Computed values

We ran r²SCAN with semicore states on an In atom (bonded to 6 O at 2.08 to 2.45 Å) in low-density amorphous InGaZnO₄ (5.53 g/cm³) (defect-free, quenched sample 2) (remark: such values missed their lab check, which had only other elements; a learned potential made the glass) and found that its ¹¹⁵In quadrupole coupling C_Q (eQV_zz/h) is 261 MHz.

We ran DFT-r2SCAN on an In atom (bonded to 6 O; 3.82 Å from the defect) at interstitial H (charge -1; as a hydroxyl; nearest metals In at 2.4 Å, In at 2.5 Å, In at 2.6 Å, In at 2.8 Å and In at 3.1 Å) in In₂O₃ in the amorphous state (remark: such values missed their lab check, which had only other elements; a learned potential made the glass; the structure isn't a minimum in HSE06; metals trap two of the electrons, and in HSE06 such forms are almost never as stable as charge +1; includes a lasting rearrangement of the glass) and found that its ¹¹⁵In quadrupole coupling C_Q (eQV_zz/h) is 174 MHz and its electric field gradient asymmetry parameter is 0.72.